Simulation summary

We ran Boltzmann transport in two models of scattering (r²SCAN's bands fitted to HSE06's, with spin-orbit coupling) on orthorhombic strontium bismuth oxide (Sr₃Bi₂O) [Cmcm] and found that its two-signed thermoelectric power at T = 300 K is -2 uV/K.